{"formula": "SrLa2Nb2WO12", "sg": "C2/c", "case": "temperature: 600", "xc": "r²SCAN", "largest eigenvalue of κ_lat (r2SCAN, phonon BTE, T = 600 K) [W/m-K]": 1.23, "average LTC at 600 K excluding isotope scattering, from r2SCAN Boltzmann transport calculations [W/m-K]": 1.18, "r2SCAN BTE 4ph share of heat-carrying phonon scattering at T = 600 K [%]": 24.8, "Λ50 at 600 K (phonon BTE, r2SCAN) [nm]": 1.3, "lattice thermal conductivity κa at 600 K from r2SCAN BTE calculations [W/m-K]": 1.13, "κph(600 K) parallel to b from the Peierls–Boltzmann equation at the r²SCAN level [W/m-K]": 1.19}
{"formula": "YAG (Y3Al5O12)", "sg": "Ia-3d", "case": "temperature: 600", "xc": "r²SCAN", "largest eigenvalue of κ_lat (r2SCAN, phonon BTE, T = 600 K) [W/m-K]": 5.09, "average LTC at 600 K excluding isotope scattering, from r2SCAN Boltzmann transport calculations [W/m-K]": 5.11, "r2SCAN BTE 4ph share of heat-carrying phonon scattering at T = 600 K [%]": 5.4, "Λ50 at 600 K (phonon BTE, r2SCAN) [nm]": 67.6, "lattice thermal conductivity κa at 600 K from r2SCAN BTE calculations [W/m-K]": 5.09, "κph(600 K) parallel to b from the Peierls–Boltzmann equation at the r²SCAN level [W/m-K]": 5.09}